pristine ruthenium (0001) substrate, Cl atom (bonded to 3 Ru of the surface; one of 2 alike) of reacted WCl5 (split into Cl3W (on Ru) and 2 × Cl (on Ru)), 0.99 nm⁻² coverage by r²SCAN ΔSCF on r²SCAN+rVV10 geometries (remark: its lab check passed, but had no case like this; other products may be lower) → core-level Cl 2p3/2 binding energy (from the Fermi level, calibrated to one measured line) 198.78 eV
bare NiSi (010) substrate (Pnma axes, b < a, c), Cl atom (bonded to Si of the surface) of reacted SiH2Cl2 (split into ClH2Si (on Ni and Si) and Cl (on Si)), 0.89 nm⁻² coverage by RPBE ΔSCF on r²SCAN+rVV10 geometries (remark: its lab check passed, but had no case like this; the thin slab distorts; the surface is metastable, as it has a lower form; other products may be lower) → core-level Cl 2p3/2 binding energy (from the Fermi level, calibrated to one measured line) 198.76 eV
Cl/Si(100)-(2×1) (1 ML, one Cl per dimer atom), surface Cl atom (bonded to Al of the adsorbate; 2.5 Å above the adsorbate-free surface's top heavy atom) beside reacted AlMe2Cl (split into CH3AlCl2 (with Cl from the slab, with no bond to the surface) and CH3 (on Si)), 0.85 nm⁻² coverage by PBEsol ΔSCF on r²SCAN+rVV10 geometries (remark: its lab check passed, but had no case like this; other products may be lower) → core-level Cl 2p3/2 binding energy (from the vacuum level of the adsorbate-free surface, calibrated to one measured line) 204.56 eV
bare amorphous InGaZnO4 substrate, Cl atom (bonded to Zr, and to In of the surface) of intact adsorbed ZrCl4, 0.86 nm⁻² coverage by HSE06 ΔSCF on r²SCAN+rVV10 geometries (remark: its lab check passed, but had no case like this; one small patch, and a learned potential made the glass) → core-level Cl 2p3/2 binding energy (from the vacuum level of the adsorbate-free surface, calibrated to one measured line) 204.82 eV
bare TiSi2 (001) substrate (C54 phase), Cl atom (bonded to Ti of the surface) of reacted ClF3 (split into Cl (on Ti) and 3 × F (on Ti)), 0.64 nm⁻² coverage by PBEsol ΔSCF on r²SCAN+rVV10 geometries (remark: its lab check passed, but had no case like this; the thin slab distorts; the surface is metastable, as it has a lower form; other products may be lower) → core-level Cl 2p3/2 binding energy (from the Fermi level, calibrated to one measured line) 198.06 eV
bare Mo(110), Cl atom (bonded to 3 Mo of the surface; one of 2 alike) of reacted TiCl4 (split into Cl2Ti (on Mo) and 2 × Cl (on Mo)), coverage 0.89 per nm² by RPBE ΔSCF on r²SCAN+rVV10 geometries (remark: its lab check passed, but had no case like this; other products may be lower) → core-level Cl 2p3/2 binding energy (from the Fermi level, calibrated to one measured line) 199.49 eV
a-SiO2 with OH coverage of 4.1 nm⁻², Cl atom (in Cl3Si2; bonded to Si; one of 3 alike) of the adsorbed product of the step O-H* + (O)2Si(SiCl3)Cl* → (O)3Si(SiCl3)* + HCl (earlier: Si2Cl6 binds at O-H and loses Cl as HCl, then the grafted group loses Cl as HCl to another O-H; SiCl3 = trichlorosilyl), 0.69 nm⁻² coverage by PBEsol ΔSCF on r²SCAN+rVV10 geometries (remark: its lab check passed, but had no case like this; one small patch, and a learned potential made the glass; the surface is metastable, as it has a lower form; the product may have lower forms) → core-level Cl 2p3/2 binding energy (from the vacuum level of the adsorbate-free surface, calibrated to one measured line) 205.82 eV
β-Si3N4(0001) termination carrying 6.0 NH2 + 6.0 NH per nm², Cl atom (in AlCl2; bonded to Al; accepting an H bond from N; one of 2 alike) of the adsorbed product of the step N-H* + AlCl3 → N-AlCl2* + HCl, 0.67 nm⁻² coverage by PBEsol ΔSCF on r²SCAN+rVV10 geometries (remark: its lab check passed, but had no case like this; the product may have lower forms) → core-level Cl 2p3/2 binding energy (from the vacuum level of the adsorbate-free surface, calibrated to one measured line) 202.72 eV
hydroxylated alpha-phase Al2O3 (0001) with 15.3 × 10¹⁴ bridging OH groups per cm², Cl atom (bonded to Zr; accepting an H bond from O; one of 4 alike) of intact adsorbed ZrCl4, 0.73 nm⁻² coverage by PBEsol ΔSCF on r²SCAN+rVV10 geometries (remark: its lab check passed, but had no case like this) → core-level Cl 2p3/2 binding energy (from the vacuum level of the adsorbate-free surface, calibrated to one measured line) 202.16 eV
hydroxylated (-111) surface of monoclinic ZrO2 with 4.5 bridging OH groups per nm², Cl atom (in Cl3Si; bonded to Si) of the adsorbed product of the step O-H* + SiCl4 → O-SiCl3* + HCl, 0.75 nm⁻² coverage by r²SCAN ΔSCF on r²SCAN+rVV10 geometries (remark: its lab check passed, but had no case like this; the product may have lower forms) → core-level Cl 2p3/2 binding energy (from the vacuum level of the adsorbate-free surface, calibrated to one measured line) 205.04 eV
pristine tungsten (110) substrate, Cl atom (bonded to Mo) of intact adsorbed MoO2Cl2, 0.88 nm⁻² coverage by r²SCAN ΔSCF on r²SCAN+rVV10 geometries (remark: its lab check passed, but had no case like this; partly dissociated, with a bond stretched by over 18%; at best metastable, as a reacted form is lower) → core-level Cl 2p3/2 binding energy (from the Fermi level, calibrated to one measured line) 197.81 eV
pristine RuAl (110) facet, Cl atom (bonded to Al and 2 Ru of the surface) of adsorbed atomic Cl, 1.00 nm⁻² coverage by RPBE ΔSCF on r²SCAN+rVV10 geometries (remark: its lab check passed, but had no case like this) → core-level Cl 2p3/2 binding energy (from the Fermi level, calibrated to one measured line) 198.91 eV
hydroxylated monoclinic HfO2 (-111) facet with 2.3 terminal OH and 2.3 μ-OH groups per nm², Cl atom (in C10H10ClHf; bonded to Hf, and to Hf of the surface) of the adsorbed product of the step O-H* + HfCp2Cl2 → O-Hf(C5H5)2Cl* + HCl, 0.76 nm⁻² coverage by PBEsol ΔSCF on r²SCAN+rVV10 geometries (remark: its lab check passed, but had no case like this; the product may have lower forms) → core-level Cl 2p3/2 binding energy (from the vacuum level of the adsorbate-free surface, calibrated to one measured line) 204.12 eV
pristine (110) facet of rutile-type TiO2, Cl atom (in ClMoO2; bonded to Mo, and to Ti of the surface) of the adsorbed product of the step MoO2Cl2 → MoO2Cl* + Cl*, 0.87 nm⁻² coverage by PBEsol ΔSCF on r²SCAN+rVV10 geometries (remark: its lab check passed, but had no case like this; the product may have lower forms) → core-level Cl 2p3/2 binding energy (from the vacuum level of the adsorbate-free surface, calibrated to one measured line) 204.41 eV
pristine iridium (111) substrate, Cl atom (bonded to 3 Ir of the surface) of the adsorbed product of the step TaCl5 → TaCl4* + Cl*, 0.98 nm⁻² coverage by PBEsol ΔSCF on r²SCAN+rVV10 geometries (remark: its lab check passed, but had no case like this; the product may have lower forms) → core-level Cl 2p3/2 binding energy (from the Fermi level, calibrated to one measured line) 198.86 eV
pristine copper (100) substrate, Cl atom (bonded to 4 Cu of the surface) of reacted MoO2Cl2 (split into ClMoO2 (on Cu) and Cl (on Cu)), 0.99 nm⁻² coverage by r²SCAN ΔSCF on r²SCAN+rVV10 geometries (remark: its lab check passed, but had no case like this; other products may be lower) → core-level Cl 2p3/2 binding energy (from the Fermi level, calibrated to one measured line) 198.72 eV
bare Rh(111), Cl atom (bonded to 3 Rh of the surface) of the adsorbed product of the step TiCl4 → TiCl3* + Cl*, coverage 1.01 per nm² by PBEsol ΔSCF on r²SCAN+rVV10 geometries (remark: its lab check passed, but had no case like this; the product may have lower forms) → core-level Cl 2p3/2 binding energy (from the Fermi level, calibrated to one measured line) 198.67 eV
adsorbate-free wurtzite-type ZnO(10-10), Cl atom (bonded to 2 Zn of the surface) of the adsorbed product of the step MoO2Cl2 → MoO2Cl* + Cl*, 0.75 nm⁻² coverage by r²SCAN ΔSCF on r²SCAN+rVV10 geometries (remark: its lab check passed, but had no case like this; the product may have lower forms) → core-level Cl 2p3/2 binding energy (from the vacuum level of the adsorbate-free surface, calibrated to one measured line) 203.80 eV